Simulation summary

PET-OMAD-S (machine-learned potential) run on trigonal AlCuTi (space group P3m1) finished: C44 = 35.81 GPa, Voigt-Reuss-Hill Poisson ratio ν_VRH = 0.366, longitudinal sound velocity v_l (polycrystalline) = 5.380 km/s, polycrystalline transverse sound velocity = 2.475 km/s, elastic Debye temperature θ_D = 341.8 K
rev-vdW-DF2 run on cubic In₂LiRh (space group Fm3̄m) finished: C44 = 60.05 GPa, Voigt-Reuss-Hill Poisson ratio ν_VRH = 0.332, longitudinal sound velocity v_l (polycrystalline) = 4.109 km/s, polycrystalline transverse sound velocity = 2.059 km/s, elastic Debye temperature θ_D = 265.5 K